First-principles data

Calculations on Ca2CuInS4 [I-42m] with DD-r2SCANH yield a calculated direct gap Eg,dir of 2.643 eV.
With r2SCAN meta-GGA, we obtain for HfTi2Ir9 [P-3m1] a polycrystalline longitudinal sound velocity of 5.380 km s⁻¹, a vt (polycrystal) of 3.035 km s⁻¹ and a Debye temperature from elastic wave velocities of 410.5 K.